crystal; system; functional; remark; transition-state energy referenced to the vapor-phase reactant [eV]
reaction Ir(C2H4)2(Cp)* → Ir(C2H4)2* + (Cp)* on Ir(111) precovered with 5.6 CO per nm²; 1.61 nm² cell; RPBE//rev-vdW-DF2; "any barrier to entering the layer is left out; DFT didn't follow the whole path"; 2.14
Ru(CH2CHCHCH2)(CO)3* → Ru(CH2CHCHCH)(CO)3* + H* on Ru(0001) precovered with 7.5 NH/nm²; 1.59 nm² cell; optB88-vdW//rev-vdW-DF2; "the same calculation in rev-vdW-DF2 missed its lab check on clean surfaces' barriers; the layer has a lower arrangement that the search missed"; -2.09
the reaction MoO2(acac)2* → MoO(acac)2* + O* on Mo(110) precovered with 1.1 acac per nm²; 1.75 nm² cell, acac: acetylacetonate; optB88-vdW//rev-vdW-DF2; "the same calculation in rev-vdW-DF2 missed its lab check on clean surfaces' barriers; the saddle has no imaginary mode on a rigid slab; the search may have missed a lower arrangement of the layer"; -5.82
the reaction HCOOH* → CHOH* + O* on Rh(211) precovered with 1.7 (Cp) per nm²; 1.78 nm² cell; optB88-vdW//rev-vdW-DF2; "the same calculation in rev-vdW-DF2 missed its lab check on clean surfaces' barriers; the barrier may be too high, as the path starts above the reactants' lowest state; the search may have missed a lower arrangement of the layer; any barrier to entering the layer is left out"; 0.13